First-principles data

Q: What does PET-OMat-S (machine-learned potential) give for Ta2Cu (Fmmm)?
A: The isotropic shear modulus μ (Hill approximation) is 60.13 GPa, the isotropic Young's modulus in the Voigt–Reuss–Hill (VRH) scheme is 161.5 GPa, the νH is 0.343, the polycrystalline longitudinal elastic wave velocity vl is 4.166 km s⁻¹, the transverse elastic wave velocity in the polycrystal is 2.037 km s⁻¹ and the Debye temperature derived from elastic moduli is 268.9 K.

Q: What does SevenNet-0 (machine-learned potential) give for MnVCs2F6 (Fm-3m)?
A: The isotropic shear modulus μ (Hill approximation) is 25.97 GPa, the isotropic Young's modulus in the Voigt–Reuss–Hill (VRH) scheme is 67.41 GPa, the stiffness matrix element C11 is 86.62 GPa, the stiffness matrix element C12 is 40.07 GPa, the stiffness matrix element C44 is 27.94 GPa and the νH is 0.298.

Task: estimate the GGA-PBEsol result for GaInNAs (P3m1).
Answer: isotropic shear modulus μ (Hill approximation) 39.39 GPa, isotropic Young's modulus in the Voigt–Reuss–Hill (VRH) scheme 102.8 GPa, stiffness matrix element C11 140.8 GPa, stiffness matrix element C12 56.72 GPa, stiffness matrix element C13 57.49 GPa and stiffness matrix element C33 169.3 GPa

Task: estimate the PET-MAD-S 1.6 (machine-learned potential) result for Ga2Pd2ScBa (P-3m1).
Answer: isotropic shear modulus μ (Hill approximation) 24.26 GPa, isotropic Young's modulus in the Voigt–Reuss–Hill (VRH) scheme 64.61 GPa, stiffness matrix element C11 122.8 GPa, stiffness matrix element C12 61.31 GPa, stiffness matrix element C13 38.71 GPa and stiffness matrix element C33 77.50 GPa

Task: estimate the PET-OMAD-S (machine-learned potential) result for Ag2MgSiS4 (P-42m).
Answer: isotropic shear modulus μ (Hill approximation) 19.43 GPa, isotropic Young's modulus in the Voigt–Reuss–Hill (VRH) scheme 52.95 GPa, stiffness matrix element C11 82.71 GPa, stiffness matrix element C12 55.97 GPa, stiffness matrix element C13 54.64 GPa and stiffness matrix element C33 81.90 GPa

Q: What does PET-OMAD-S (machine-learned potential) give for ordered TiPtSn0.25Si0.75 (P-43m)?
A: The isotropic shear modulus μ (Hill approximation) is 66.67 GPa, the isotropic Young's modulus in the Voigt–Reuss–Hill (VRH) scheme is 176.0 GPa, the highest Γ-point phonon frequency of the simulation cell is 359.6 cm^-1, the mixing enthalpy with respect to F-43m TiPtSn and F-43m TiPtSi is 16.95 meV per atom, the νH is 0.320 and the polycrystalline longitudinal elastic wave velocity vl is 5.179 km s⁻¹.

Task: estimate the PET-OMAD-S (machine-learned potential) result for AuHf (P4/nmm).
Answer: isotropic shear modulus μ (Hill approximation) 65.03 GPa, isotropic Young's modulus in the Voigt–Reuss–Hill (VRH) scheme 169.5 GPa, stiffness matrix element C11 195.2 GPa, stiffness matrix element C12 133.3 GPa, stiffness matrix element C13 107.0 GPa and stiffness matrix element C33 207.2 GPa

Q: What does PET-OMAD-S (machine-learned potential) give for Ga2Ru2LaC (P4/mmm)?
A: The isotropic shear modulus μ (Hill approximation) is 80.10 GPa, the isotropic Young's modulus in the Voigt–Reuss–Hill (VRH) scheme is 203.2 GPa, the stiffness matrix element C11 is 307.0 GPa, the stiffness matrix element C12 is 108.1 GPa, the stiffness matrix element C13 is 75.58 GPa and the stiffness matrix element C33 is 211.8 GPa.

Task: estimate the PET-OMat-S (machine-learned potential) result for HfBa2S2Se2 (I4/mmm).
Answer: isotropic shear modulus μ (Hill approximation) 27.02 GPa, isotropic Young's modulus in the Voigt–Reuss–Hill (VRH) scheme 69.13 GPa, stiffness matrix element C11 112.4 GPa, stiffness matrix element C12 28.48 GPa, stiffness matrix element C13 25.10 GPa and stiffness matrix element C33 90.49 GPa

Q: What does GGA-PBEsol give for TiV3C2Ge2 (P3m1)?
A: The isotropic shear modulus μ (Hill approximation) is 106.6 GPa, the isotropic Young's modulus in the Voigt–Reuss–Hill (VRH) scheme is 270.2 GPa, the stiffness matrix element C11 is 296.5 GPa, the stiffness matrix element C12 is 131.1 GPa, the stiffness matrix element C13 is 144.1 GPa and the stiffness matrix element C33 is 310.6 GPa.

Task: estimate the MACE-MPA-0 (machine-learned potential) result for AgFeBa2 (R3m).
Answer: isotropic shear modulus μ (Hill approximation) 6.93 GPa, isotropic Young's modulus in the Voigt–Reuss–Hill (VRH) scheme 17.75 GPa, stiffness matrix element C11 39.05 GPa, stiffness matrix element C12 14.36 GPa, stiffness matrix element C13 5.09 GPa and stiffness matrix element C33 13.74 GPa

Q: What does WC give for SnCdO3 (P21/m)?
A: The isotropic shear modulus μ (Hill approximation) is 29.76 GPa, the isotropic Young's modulus in the Voigt–Reuss–Hill (VRH) scheme is 81.80 GPa, the νH is 0.374, the polycrystalline longitudinal elastic wave velocity vl is 4.965 km s⁻¹ and the transverse elastic wave velocity in the polycrystal is 2.225 km s⁻¹.
In the lab, SnCdO3 (perovskite structure, Pnma) shows a longitudinal speed of sound of 6.33 km/s (polycrystal) and a transverse speed of sound of 3.38 km/s (polycrystal).

Task: estimate the MACE-MPA-0 (machine-learned potential) result for BiBaRb (P63/mmc).
Answer: isotropic shear modulus μ (Hill approximation) 11.56 GPa, isotropic Young's modulus in the Voigt–Reuss–Hill (VRH) scheme 29.21 GPa, stiffness matrix element C11 36.45 GPa, stiffness matrix element C12 17.20 GPa, stiffness matrix element C13 12.10 GPa and stiffness matrix element C33 31.15 GPa

Q: What does PET-OMAD-S (machine-learned potential) give for In3CuSc3Si2 (P-62m)?
A: The isotropic shear modulus μ (Hill approximation) is 42.00 GPa, the isotropic Young's modulus in the Voigt–Reuss–Hill (VRH) scheme is 109.2 GPa, the stiffness matrix element C11 is 142.9 GPa, the stiffness matrix element C12 is 80.11 GPa, the stiffness matrix element C13 is 59.31 GPa and the stiffness matrix element C33 is 140.2 GPa.

Q: What does SevenNet-0 (machine-learned potential) give for PdPtNi2 (P4/mmm)?
A: The isotropic shear modulus μ (Hill approximation) is 58.26 GPa, the isotropic Young's modulus in the Voigt–Reuss–Hill (VRH) scheme is 159.7 GPa, the stiffness matrix element C11 is 257.8 GPa, the stiffness matrix element C12 is 175.1 GPa, the stiffness matrix element C13 is 192.2 GPa and the stiffness matrix element C33 is 221.3 GPa.

Q: What does MACE-MPA-0 (machine-learned potential) give for PdPtZr2 (Amm2)?
A: The isotropic shear modulus μ (Hill approximation) is 40.50 GPa, the isotropic Young's modulus in the Voigt–Reuss–Hill (VRH) scheme is 110.3 GPa, the νH is 0.362, the polycrystalline longitudinal elastic wave velocity vl is 4.245 km s⁻¹, the transverse elastic wave velocity in the polycrystal is 1.972 km s⁻¹ and the Debye temperature derived from elastic moduli is 246.5 K.

Task: estimate the PET-MAD-S 1.6 (machine-learned potential) result for AuLiZr2 (P4/mmm) (remark: doubtful: it relaxed to a cell whose proportions differ from the given one's by over 8%).
Answer: isotropic shear modulus μ (Hill approximation) 29.21 GPa, isotropic Young's modulus in the Voigt–Reuss–Hill (VRH) scheme 80.46 GPa, stiffness matrix element C11 133.8 GPa, stiffness matrix element C12 74.81 GPa, stiffness matrix element C13 108.1 GPa and stiffness matrix element C33 181.5 GPa

Task: estimate the PET-OMat-S (machine-learned potential) result for Na5PS (P4/mmm).
Answer: isotropic shear modulus μ (Hill approximation) 25.88 GPa, isotropic Young's modulus in the Voigt–Reuss–Hill (VRH) scheme 58.80 GPa, stiffness matrix element C11 57.76 GPa, stiffness matrix element C12 10.29 GPa, stiffness matrix element C13 12.12 GPa and stiffness matrix element C33 57.70 GPa

Q: What does PET-OMat-S (machine-learned potential) give for In3Sc6P2N (C2/m)?
A: The isotropic shear modulus μ (Hill approximation) is 42.72 GPa, the isotropic Young's modulus in the Voigt–Reuss–Hill (VRH) scheme is 106.8 GPa, the highest Γ-point phonon frequency of the simulation cell is 400.3 cm^-1, the mixing enthalpy with respect to R-3m Sc2InN and R-3m Sc2InP is 38.71 meV per atom, the νH is 0.250 and the polycrystalline longitudinal elastic wave velocity vl is 5.252 km s⁻¹.

Q: What does PET-MAD-S 1.6 (machine-learned potential) give for ordered Sn2.5Ge0.5C2 (Imm2)?
A: The isotropic shear modulus μ (Hill approximation) is 64.00 GPa, the isotropic Young's modulus in the Voigt–Reuss–Hill (VRH) scheme is 159.9 GPa, the highest Γ-point phonon frequency of the simulation cell is 612.1 cm^-1, the νH is 0.249, the HV (empirical estimate) is 9.664 GPa and the polycrystalline longitudinal elastic wave velocity vl is 5.373 km s⁻¹.

Task: estimate the PET-MAD-S 1.6 (machine-learned potential) result for BiPb2Cd2As3 (C2).
Answer: isotropic shear modulus μ (Hill approximation) 14.72 GPa, isotropic Young's modulus in the Voigt–Reuss–Hill (VRH) scheme 39.58 GPa, νH 0.345, polycrystalline longitudinal elastic wave velocity vl 2.986 km s⁻¹, transverse elastic wave velocity in the polycrystal 1.454 km s⁻¹ and Debye temperature derived from elastic moduli 153.2 K

Q: What does PET-OMat-S (machine-learned potential) give for Nb2TaMg3N6 (C2/m)?
A: The isotropic shear modulus μ (Hill approximation) is 129.8 GPa, the isotropic Young's modulus in the Voigt–Reuss–Hill (VRH) scheme is 322.0 GPa, the highest Γ-point phonon frequency of the simulation cell is 647.1 cm^-1, the mixing enthalpy with respect to R-3m MgTaN2 and R-3m MgNbN2 is -6.050 meV per atom, the νH is 0.241 and the polycrystalline longitudinal elastic wave velocity vl is 7.476 km s⁻¹.

Q: What does MACE-MPA-0 (machine-learned potential) give for AlNi2Mg (P63/mmc)?
A: The isotropic shear modulus μ (Hill approximation) is 52.68 GPa, the isotropic Young's modulus in the Voigt–Reuss–Hill (VRH) scheme is 135.1 GPa, the stiffness matrix element C11 is 191.7 GPa, the stiffness matrix element C12 is 83.27 GPa, the stiffness matrix element C13 is 62.72 GPa and the stiffness matrix element C33 is 144.8 GPa.

Q: What does PET-OMat-S (machine-learned potential) give for CrYF6 (R-3)?
A: The isotropic shear modulus μ (Hill approximation) is 36.88 GPa, the isotropic Young's modulus in the Voigt–Reuss–Hill (VRH) scheme is 94.87 GPa, the stiffness matrix element C11 is 122.8 GPa, the stiffness matrix element C12 is 33.29 GPa, the stiffness matrix element C13 is 64.24 GPa and the stiffness matrix element C33 is 97.25 GPa.